Computed values

crystal; space group; case; method; remark; result
trigonal Ca3Cu2Zn2As4; P-3m1; C_{As} defect, 2d site at (1/3, 2/3, 0.39); DFT-HSE06; -; "(0/−1) defect level above the top of the valence band 0.00 eV; (0/−1) defect level below the bottom of the conduction band 0.67 eV"
CrV2S4; C2/m; (100) surface, ending in half a plane of Cr over S; DFT-r2SCAN; -; outward relaxation of surface Cr atoms relative to the slab center -0.40 angstrom
tetragonal lanthanum orthoniobate; -; v_{O} defect, Δμ at the growth limit of lowest defect ΔHf; r2SCAN with HSE06 band edges; -; "formation energy E_f of the defect with charge +2 for a Fermi level at the top of the valence band -5.53 eV; formation energy E_f of the defect with charge +1 for a Fermi level at the top of the valence band -2.07 eV; formation energy E_f of the defect with charge 0 for a Fermi level at the top of the valence band 1.91 eV; formation energy E_f of the defect with charge -1 for a Fermi level at the top of the valence band 6.93 eV; formation energy E_f of the defect with charge -2 for a Fermi level at the top of the valence band 12.41 eV"
tetragonal NbPt2Zn; P4/mmm; (101)-oriented surface, terminated by a half-occupied layer of Zn over Pt; DFT-r2SCAN; -; average surface stress (fxx + fyy)/2 (positive in tension) 3.8 N/m
cubic ordered GaSb0.25As0.75; P-43m; O_{Sb} defect; r2SCAN+rVV10 with HSE06 band edges; -; "ZPL energy for hole capture by the -1 charge state 0.46 eV; Franck–Condon relaxation energy on hole trapping by the -1 charge state 0.59 eV; mean energy of the phonons coupled to hole capture by a centre of charge -1 16 meV; Huang–Rhys factor S (lower bound, hole capture, q = -1) 37.6; classical barrier for nonradiative hole capture in charge state -1 0.01 eV"
columbite magnesium metaniobate; -; O_{i} defect; r2SCAN with HSE06 band edges; -; photoluminescence linewidth at 300 K for recombination of a conduction-band electron with the defect in charge state +1 0.74 eV
PrSn2; Cmmm; (110) surface, ending in Sn over Pr and, on the other side, ending in Sn over Sn and Pr; DFT-r2SCAN; -; "mean surface energy γ 0.84 J m⁻²; half the trace of the mean surface stress tensor (tensile positive) 1.3 N/m"
cubic Mg6GeO8; Fm-3m; v_{Mg} defect; r2SCAN with HSE06 band edges; -; "number of unpaired electrons in the -1 charge state 1; number of unpaired electrons in the -2 charge state 0.00"
wurtzite cadmium(II) sulfide; P63mc; S_{i} defect; DFT-HSE06; -; "ZPL (e⁻ capture at q = +1) 1.59 eV; E_rel (e⁻ capture at q = +1) 0.56 eV; emission peak energy for radiative electron capture in charge state +1 1.03 eV; photoluminescence linewidth at 300 K for recombination of a conduction-band electron with the defect in charge state +1 0.43 eV"
zinc-blende GaAs; F-43m; O on As's site; DFT-HSE06; -; total magnetisation (charge state +1) 0 μB
petedunnite (CaZnSi2O6); C2/c; v_{Si} defect, Δμ at the growth limit of lowest defect ΔHf; r2SCAN with HSE06 band edges; -; "formation energy E_f of the defect with charge +2 for a Fermi level at the top of the valence band 2.64 eV; formation energy E_f of the defect with charge +1 for a Fermi level at the top of the valence band 3.42 eV; formation energy E_f of the defect with charge 0 for a Fermi level at the top of the valence band 4.77 eV; formation energy E_f of the defect with charge -1 for a Fermi level at the top of the valence band 7.17 eV; formation energy E_f of the defect with charge -3 for a Fermi level at the top of the valence band 13.10 eV; formation energy E_f of the defect with charge -4 for a Fermi level at the top of the valence band 18.24 eV"
baddeleyite (zirconium oxide); -; O_{i}–Ge_{Zr} pair; DFT-HSE06; -; "binding energy Eb (positive means attraction) for Fermi level at the host's own trapped hole's level 0.14 eV; binding energy Eb (positive means attraction) for EF = Ev + Eg/2 0.39 eV; binding energy Eb (positive means attraction) for n-type limit, EF = Ec -0.18 eV; binding energy Eb (positive means attraction) for neutral defects 0.48 eV"
C14 HfAl2; -; (10-11)-oriented surface, terminated by a half-occupied layer of Al over 2 Al; DFT-r2SCAN; -; work function φ 4.12 eV
rhombohedral Y6WO12; R-3; Cr_{W} defect; r2SCAN with HSE06 band edges; further charges may be stable; "(+3/+2) defect level above the top of the valence band 0.58 eV; (+3/+2) defect level below the bottom of the conduction band 3.96 eV; (+2/0) defect level above the top of the valence band 1.17 eV; (+2/0) defect level below the bottom of the conduction band 3.36 eV; (0/−1) defect level above the top of the valence band 1.64 eV; (0/−1) defect level below the bottom of the conduction band 2.90 eV"
MoAl5; P6322; (0001) surface, ending in MoAl2 over 3 Al; DFT-r2SCAN; -; work function φ 4.13 eV
monoclinic ordered BeSiAs1.5P0.5; C2; O_{As} defect, Wyck. 2a, frac. coords. 0 0.24 0; DFT-HSE06; -; "(+1/−1) defect level above the top of the valence band 1.18 eV; (+1/−1) defect level below the bottom of the conduction band 0.42 eV"
orthorhombic BaVO3Cl; Pnma; (100)-oriented surface, terminated by Ba over O, from the bulk band edges; DFT-HSE06; -; electron affinity χ 2.48 eV
rhombohedral ordered Ga0.5Al0.5Sb; R3m; Mg_{Ga} defect; r2SCAN+rVV10 with HSE06 band edges; -; "(0/−1) defect level above the top of the valence band 0.03 eV; (0/−1) defect level below the bottom of the conduction band 1.02 eV"
orthorhombic dihafnium nitride (Hf2N); Pnnm; (010)-oriented surface, terminated by a half-occupied layer of N over Hf; DFT-r2SCAN; -; outward relaxation of surface N atoms relative to the slab center -0.55 angstrom
Nb0.722Cr0.278Si2; P6222; random mixed crystal; DFT-r2SCAN; -; heat of formation -0.40 eV atom⁻¹
chalcopyrite silver indium ditelluride; -; Te_{i} defect; r2SCAN+rVV10 with HSE06 band edges; -; photoluminescence linewidth at 300 K for recombination of a conduction-band electron with the defect in charge state +1 0.24 eV
Dy2ZnS4; Pnma; Zn on Dy's site, site 4a at 0 0 0; r2SCAN with HSE06 band edges; 4f levels left out; "(+3/0) defect level above the top of the valence band 0.56 eV; (+3/0) defect level below the bottom of the conduction band 2.77 eV; (0/−1) defect level above the top of the valence band 0.68 eV; (0/−1) defect level below the bottom of the conduction band 2.64 eV"
gallium(III) antimonide (GaSb); -; Sb_{Ga} defect; r2SCAN+rVV10 with HSE06 band edges; -; photoluminescence linewidth at 300 K for recombination of a conduction-band electron with the defect in charge state +2 0.19 eV
monoclinic C9H4FeN2O4; P21/c; (10-2)-oriented surface, terminated by OH over H; r2SCAN+rVV10; -; "cleavage energy per unit area 28.8 meV Å⁻²; average surface stress (fxx + fyy)/2 (positive in tension) 0.1 N/m"